compound	symmetry	case	functional	remark	result
NiWF6	R-3	-	HSE06 hybrid DFT	-	computed band-gap energy 2.08 eV
HfPtZn$_2$	F$\bar{4}$3m	-	DFT (PBEsol)	without LO-TO splitting	highest optical phonon frequency at Γ 177 cm⁻¹
GaTaO4	Cmmm	-	DFT (PBEsol)	-	average volume per atom 10.9 Å³/atom
RhCu8	I4/mmm	-	DFT (PBEsol)	-	average volume per atom 11.6 Å³/atom
In3GaAlN5	R3m	-1.5% biaxial strain in the (10-10) plane	HSE06 hybrid DFT	-	computed minimum direct band gap 1.338 eV; energy difference ΔE with respect to the unstrained lattice 5.909 meV atom⁻¹; mean in-plane stress (negative in compression) -4.680 GPa
FeGaMn$_2$	P4/mmm	-	DFT (PBEsol)	-	average volume per atom 11.6 Å³/atom
Al$_3$Cu$_4$W	I4/mmm	-	SevenNet-l3i5 (machine-learned potential)	-	bulk modulus K 154 GPa
Y3Cu3SiGe2	P-62m	-	HSE06 hybrid DFT	-	N(E) within ~0.2 eV of E$_F$ 0.079 states/eV per atom
Fe3PbSi2	P-6m2	-	DFT (PBEsol)	-	computed band-gap energy 0.00 eV
Ba$_3$Nb$_2$O$_9$Sr	P$\bar{3}$m1	-	DFT (PBEsol)	-	maximum phonon frequency at Γ (simulation cell) 819.6 cm⁻¹
Ge$_3$Nb$_4$Ni$_4$Si	I4mm	-0.75% uniaxial strain along [110]	r2SCAN+SOC	-	average volume per atom 14.0 Å³/atom
ordered Sr$_{0.25}$Ba$_{0.75}$S	R$\bar{3}$m	-	DFT (PBEsol)	-	harmonic mean of the directional hole effective masses 0.546 m₀; arithmetic mean of the Voigt and Reuss shear moduli 27.49 GPa; Hill Young's modulus E$_H$ 69.22 GPa; C11 81.60 GPa; C12 26.46 GPa